DFT results

Task: estimate the r²SCAN (VASP) result for Ca on Cd's site at the I2 stacking fault on (0001) in CdSe (P63mc) (charge 0).
Answer: Q_Bader(Ca), site nearest the fault plane 1.5 e, minimum Ca–Se separation for the site nearest the fault plane 2.804 Å, off-site shift Δr(Ca) at the site closest to the fault 0.01 Å, Bader charge of Ca far from the fault 1.5 e, d_min(Ca–Se) far from the fault 2.806 Å and off-center displacement of Ca far from the fault 0.05 Å